When rhombohedral Sb (No. 166) (P = 1 GPa) is calculated with DFT (PBEsol), the elastic stiffness c44 is 46.44 GPa, the Poisson's ratio (Voigt–Reuss–Hill average) is 0.250, the polycrystalline longitudinal sound velocity is 3.615 km/s, the shear sound speed (polycrystalline) is 2.087 km/s and the θ_D from elastic constants is 224.1 K. Experiment gives Sb (R-3m) at ambient pressure a C44 of 39.3 GPa (single crystal, 295 K), a Poisson's ratio of 0.33 (293 K), a transverse speed of sound of 1800 m/s (295 K) and a Debye temperature of 211 K (low-temperature value). Experiment gives Sb (rhombohedral, R-3m) at ambient pressure a longitudinal speed of sound of 3140 m/s (293 K).